Simulation summary

scandium impurity at the CSL Σ5 (310)[001] symmetric tilt boundary in fcc copper, Cu substitutional site, 1.6 Å off the boundary plane, 1 solute/0.81 nm²
functional: r2SCAN
remark: this method missed its lab check
solute segregation energy, referenced to a substitutional site in bulk Cu (negative values favour segregation): -0.57 eV